Computed values

InAsSe₃ in #12, selenium vacancy (V_Se), 4i, frac. coords. 0.43 0 0.81, growth conditions minimizing the defect's E_form
functional: r²SCAN+rVV10 with HSE06 band edges
formation energy with Fermi level at valence band top (charge +2): 0.24 eV
formation energy with Fermi level at valence band top (charge 0): 1.41 eV

Mg₂GeO₄ in #74, fluorine-for-oxygen substitution (F_O), Wyckoff site 8h, x = 0, y = 0.01, z = 0.22, growth conditions giving the lowest defect formation energy
functional: r²SCAN with HSE06 band edges
formation energy with Fermi level at valence band top (charge +1): -2.65 eV
formation energy with Fermi level at valence band top (charge -1): 5.93 eV

La₀.₆₅Y₀.₃₅NbO₄ in #15, random alloy
functional: r2SCAN
mixing energy: 9.2 meV/atom
interaction parameter: 0.243 eV per shared site
density: 5.75 g/cm³
volume above Vegard's law: 0.1 %

C₈H₁₀Cl₂MnN₄O₂ in #15, (100) surface, H termination above C, from the bulk band edges
functional: r²SCAN+rVV10
ionization energy: 4.4 eV